ZrPt2S5Se (P3m1) by rVV10 => minimum optical phonon frequency ω_min at the Γ point (imaginary modes negative) 28.09 1/cm